crystal & theory & remark & high-pressure-limit log₁₀(reaction efficiency per collision) at 100 °C & high-pressure-limit log₁₀(reaction efficiency per collision) at 200 °C & high-pressure-limit log₁₀(reaction efficiency per collision) at 300 °C & high-pressure-limit log₁₀(reaction efficiency per collision) at 400 °C \\
\hline
gas-phase proton-transfer reaction Hf(CH₃O)₃I + HI → Hf(CH₃O)₂I₂ + CH₃OH & transition-state theory with Eckart tunneling on ωB97M-V//ωB97X-D3(BJ) & this method missed its lab check on rates & -4.9 & -4.8 & -4.8 & -4.7 \\